Simulation summary

We ran GGA-PBEsol on Pd2RuIrGe2 (space group P-6m2) and found that its density is 12.61 g/cm³, its mean distance to the nearest neighbour is 2.541 Å, its lattice constant a is 4.242 Å, its lattice constant c is 5.503 Å and its mean distance from the Ir site to its 11 nearest neighbours is 2.704 Å.